According to PBEsol, ordered Ba₀.₅Sr₀.₅ZrO₃ (#123) has a lattice constant a of 4.157 angstrom, a density of 5.818 g cm⁻³, a mean nearest-neighbour distance of 2.242 angstrom and a mean separation ⟨d⟩ between zirconium and its 6 closest neighbors of 2.079 angstrom.

At the PBE level, Ag₂CuNiIn₈ (#89) shows an electronic DOS in a window of about ±0.4 eV centered on the Fermi energy of 0.423 states/eV per atom and a mixing energy relative to AgCuIn₄ and AgNiIn₄ in the I422 structure of -1.353 meV atom⁻¹.